Calculated properties

- the reaction CCHCHCHO* → CHCHCHC* + O* on Pt(111): harmonic transition-state theory on rev-vdW-DF2 (remark: this method missed its lab check on barriers) log10 k$_{fwd}$ (s⁻¹) at 200 °C -3.5, log10 k$_{fwd}$ (s⁻¹) at 300 °C -0.6, log10 k$_{fwd}$ (s⁻¹) at 400 °C 1.4, log10 of the reverse rate constant in s⁻¹ at 300 °C, per site at unit coverages 3.6
- N_O in amorphous Ga-Zn oxide (Ga:Zn = 1:2), for E$_{F}$ at the conduction band minimum and ½N$_{2}$ and ½O$_{2}$ reservoirs, at the oxygen site formerly bound to gallium at 1.86 and 1.88 Å and zinc at 1.96 Å: HSE06 (remark: a learned potential made the glass; not checked against measurements, and a related check on crystals missed; a single hole may be bound too weakly; one site in one model) defect formation energy, q = 0 4.45 eV
- Al(N(CH3)2)3 adsorbed on Al-terminated RuAl(100) precovered with 5.0 Cl per nm², supercell area of 1.61 nm²: RPBE//rev-vdW-DF2 (remark: the same calculation in rev-vdW-DF2 missed its lab check on clean surfaces; it binds differently on the clean surface) E$_{ads}$ − E$_{ads}$(clean surface), positive if weaker 0.04 eV
- amorphous mixed oxide of indium, gallium and zinc in the atomic proportions 2:1:3, 90 O atoms, non-defective cell, melt-quench realization 3: HSE06 on r2SCAN geometries (remark: such values missed their lab check; a learned potential made the glass) site-averaged absolute value of C_Q for ¹⁷O (all O sites) 3.27 MHz, average magnitude of C_Q(¹⁷O) for the 32 O atoms bonded to 3 metals 4.64 MHz, average magnitude of C_Q(¹⁷O) for the 57 O atoms bonded to 4 metals 2.53 MHz
- ordered Mg$_{0.125}$Zn$_{0.875}$Se (F$\bar{4}$3m), As$_{Zn}$, ordered-alloy cell, site 4b, Se coordination number 4, mean interatomic distance to these Se atoms 2.47 Å: r2SCAN with HSE06 band edges zero-phonon line (ZPL) for hole capture at q = 0 1.74 eV, structural relaxation energy after a defect of charge 0 captures a hole 0.76 eV, average phonon energy ⟨ħω⟩ for hole trapping at a defect of charge 0 12 meV, lower bound to the Huang-Rhys S factor for hole capture at a centre in charge state 0 61.4, classical hole capture barrier (q = 0) 0.32 eV, free-to-bound emission linewidth at 300 K (hole capture in charge state 0) 0.47 eV
- gallium(III) nitride, (F$_{N}$–Ge$_{Ga}$) defect complex, spin state with total moment 1 μB for defect charge +2 and 0 μB for defect charge +1: HISS (remark: one charge is never the lowest (negative U); the pair isn't bound at some charges; such barriers missed their lab check, and real ones can be far lower) Marcus electron-capture barrier, q = +2 0.27 eV, hole capture barrier E$_{b}$ (classical, CCD, initial charge state q = +1) 0.17 eV, nonradiative hole capture barrier in the Marcus approximation, charge state +1 before capture 0.14 eV
- MoOCl$_{3}$–Cl bond-breaking step MoOCl$_{4}$* → MoOCl$_{3}$* + Cl* on Si-terminated t-MoSi$_{2}$(112) with 6.5 CH$_{3}$ nm⁻² preadsorbed, supercell area of 1.24 nm²: rev-vdW-DF2 (remark: this method missed its lab check on clean surfaces' barriers; the surface itself rearranges; the layer rearranges into a higher form than its reference, and a lower one may exist; an adsorbed state may be short-lived; the layer has a lower arrangement that the search missed; the barrier may be too high, as the path starts above the reactants' lowest state; may include a further rebuilding of the surface) activation energy from the adsorbed reactant 0.60 eV
- non-crystalline HfO$_{2}$ carrying OH at 6.7 nm⁻², recoil ejection of O from the surface, 1.19 nm² slab at 0 K, O launched at 12.65 eV along the outward normal from 3.17 Å below the top atom, 3 bonds to substrate Hf, single run: r2SCAN molecular dynamics (remark: a learned potential made the glass) normal translational energy E$_{n}$ of O at time 43.98 fs 2.72 eV, normal translational energy E$_{n}$ of O at time 52.97 fs 2.45 eV, normal translational energy E$_{n}$ of O at time 61.97 fs 2.24 eV, normal translational energy E$_{n}$ of O at time 72.47 fs 2.07 eV, normal translational energy E$_{n}$ of O at time 82.97 fs 1.95 eV